PBEsol gives cubic TiHfCr₄ (F-43m) (remark: without LO-TO splitting) a highest zone-center phonon of 391 cm⁻¹.